At the PET-OMAD-S+D3(BJ) (machine-learned potential) level, VInLiNa3O6 in P1, #1 (remark: doubtful: the cell and its end members may not have kept one structure) shows an excess enthalpy over a mechanical mixture of Cm Li4InVO6 and Cm Na4InVO6 of 34.84 meV per atom.